First-principles data

r²SCAN+rVV10 gives the reaction MoCl5 → MoCl4* + Cl* at a full inhibitor layer of (dimethylamino)trimethylsilane (bound by SiMe3(NMe2) + H* → SiC3H9* + C2H7N; 2.8 per nm²) on hydroxylated wurtzite ZnO(0001), with 5.6 bridging OH per nm² (1.44 nm² cell) (remark: the polar slab has an unscreened field) a Bader charge on the reacting Zn atom in the transition state of 1.29 e, a Bader charge on the reacting O atom in the transition state of -1.12 e, a Bader charge on the reacting Mo atom in the transition state of 2.14 e and a Bader charge on the reacting Cl atom in the transition state of -0.55 e.